Simulation summary

LaCu5PO [No. 139] / r2SCAN+rVV10, from the Fermi surface / mean plasma frequency: 4.02 eV
Pt2B [P-3m1] / r2SCAN+rVV10, from the Fermi surface / mean plasma frequency: 6.99 eV
LaPtH4 [No. 71] / r2SCAN+rVV10, from the Fermi surface / mean plasma frequency: 3.31 eV
CaAuSi [No. 194] / r2SCAN+rVV10, from the Fermi surface / mean plasma frequency: 5.18 eV
Hf3Ni3Ga [No. 63] / r2SCAN+rVV10, from the Fermi surface / mean plasma frequency: 3.54 eV
ZrIn2 [No. 141] / r2SCAN, from the Fermi surface / mean plasma frequency: 3.46 eV
Lu2ZrSb2 [P4/nmm] / r2SCAN+rVV10, from the Fermi surface / mean plasma frequency: 2.69 eV
D023 HfAl3 / r2SCAN+rVV10, from the Fermi surface / mean plasma frequency: 4.67 eV